Calculated properties

alpha-Al2O3 in R-3c, S on O's site by G0W0 from r²SCAN + r²SCAN relaxation energies (remark: an unsure finite-size correction; the host's gap may be too narrow; not converged with the cell's size; not checked against measurements) → transition level (4+/2+) above E_v 1.57 eV
molybdenite (MoS2) in P6_3/mmc, No. 194, substitutional rhenium impurity at the molybdenum site by HSE06 (remark: spin-orbit coupling matters here, and is left out; less sure for a partly filled d or f shell) → donor level (+/0) above E_v 0.93 eV, donor level (+/0) below E_c 0.52 eV
tetragonal O2Zr, ruthenium interstitial by HSE06 (remark: a lower state may be missing; less sure for a partly filled d or f shell; the host's gap may be too narrow; this method missed its lab check) → triple donor level (3+/2+) above E_v 2.22 eV, triple donor level (3+/2+) below E_c 3.51 eV, transition level (2+/0) above E_v 4.36 eV, transition level (2+/0) below E_c 1.38 eV
amorphous indium zinc oxide (1:2 In:Zn) with one O replaced by N, on a fourfold-coordinated O site with Zn (1.92, 1.99, 2.08 Å) and In (2.10 Å) neighbors in the pristine host by r2SCAN (remark: a learned potential made the glass; not checked against measurements, and a related check on crystals missed; one site in one model) → transition level (+/-) above E_v 0.73 eV